{"compound": "tetragonal Cu3ZrSc2", "space_group": "P4/mmm, #123", "method": "PBEsol", "E_f [eV atom⁻¹]": -0.21}
{"compound": "hexagonal PtRu", "space_group": "P-6m2, #187", "method": "HSE06", "remark": "doubtful: it includes the strain energy of another functional's geometry", "E_f [eV atom⁻¹]": 0.19}
{"compound": "Pt7Au", "space_group": "Fm-3m", "method": "N12", "E_f [eV atom⁻¹]": 0.03}
{"compound": "monoclinic Ag3K2CsC6", "space_group": "C2/m, #12", "method": "r²SCAN+rVV10", "remark": "doubtful: it includes the strain energy of another functional's geometry", "E_f [eV atom⁻¹]": 0.34}
{"compound": "monoclinic Sn4SeS3", "space_group": "Cm, #8", "method": "LAK", "remark": "doubtful: it includes the strain energy of another functional's geometry", "E_f [eV atom⁻¹]": -0.42}
{"compound": "tetragonal AlCuMg", "space_group": "I4mm, #107", "method": "r2SCAN", "E_f [eV atom⁻¹]": -0.09}
{"compound": "trigonal Sn4Hg2Se5Te", "space_group": "P3m1, #156", "method": "LDA", "E_f [eV atom⁻¹]": -0.27}
{"compound": "tetragonal AuMgSrSi2", "space_group": "I-4m2, #119", "method": "SG4", "E_f [eV atom⁻¹]": -0.53}
{"compound": "rhombohedral Cd3BeTeS3", "space_group": "R3m, #160", "method": "PBEsol+D3", "E_f [eV atom⁻¹]": -0.63}
{"compound": "triclinic SnGe7Si4", "space_group": "P1, #1", "method": "WC", "remark": "doubtful: it includes the strain energy of another functional's geometry", "E_f [eV atom⁻¹]": 0.04}
{"compound": "monoclinic Pt3SnTe8", "space_group": "C2/m, #12", "method": "OFR2", "remark": "doubtful: it includes the strain energy of another functional's geometry", "E_f [eV atom⁻¹]": -0.35}
{"compound": "tetragonal Zn3Mg2O5", "space_group": "I4/mmm, #139", "method": "MACE-MPA-0 (machine-learned potential)", "E_f [eV atom⁻¹]": -2.00}
{"compound": "rhombohedral LaInTe2", "space_group": "R3m, #160", "method": "HSE06", "E_f [eV atom⁻¹]": -1.21}
{"compound": "orthorhombic PtCa2O4", "space_group": "Cmmm, #65", "method": "PBEsol", "E_f [eV atom⁻¹]": -2.10}
{"compound": "rhombohedral MgSiN2 (magnesium silicon nitride)", "space_group": "R3m, #160", "method": "PBEsol", "E_f [eV atom⁻¹]": -0.92}
{"compound": "orthorhombic Mo5Ta", "space_group": "Cmmm, #65", "method": "HSE06", "E_f [eV atom⁻¹]": -0.10}
{"compound": "tetragonal Ba2Se3", "space_group": "I41md, #109", "method": "PET-OMat-S (machine-learned potential)", "E_f [eV atom⁻¹]": -1.58}
{"compound": "orthorhombic Ru2FeV5", "space_group": "Cmmm, #65", "method": "PBEsol", "E_f [eV atom⁻¹]": -0.26}
{"compound": "trigonal SnHf2Ba3O9", "space_group": "P-3m1, #164", "method": "HSE06", "remark": "doubtful: it includes the strain energy of another functional's geometry", "E_f [eV atom⁻¹]": -3.15}
{"compound": "tetragonal RbCs3Te2", "space_group": "P-4m2, #115", "method": "r²SCAN+D3(BJ)", "E_f [eV atom⁻¹]": -1.23}
{"compound": "BaMnSb", "space_group": "P4/nmm", "method": "optB88-vdW", "remark": "not the ground state", "E_f [eV atom⁻¹]": -0.43}
{"compound": "orthorhombic InLa2Si", "space_group": "Amm2, #38", "method": "HSE06", "remark": "doubtful: it includes the strain energy of another functional's geometry", "E_f [eV atom⁻¹]": -0.70}
{"compound": "triclinic InHg2CuTeS3", "space_group": "P1, #1", "method": "r²SCAN+SOC", "E_f [eV atom⁻¹]": -0.40}
{"compound": "tetragonal Ga3BaSi", "space_group": "I4mm, #107", "method": "r2SCAN", "E_f [eV atom⁻¹]": -0.42}